DFT results

Q: What does DD-r2SCANH give for a neutral missing sulfur atom (V_S) (5-fold site) in bismuth sulfide Bi2S3 (P-1, triclinic) (cell size N_atoms = 30)?
A: The calculated largest gap near EF is 0.752 eV and the calculated highest occupied to lowest unoccupied eigenvalue gap is 0.752 eV.
Experimentally, undoped Bi2S3 (phase not stated) has a band gap of 1.3 eV (direct, approximate).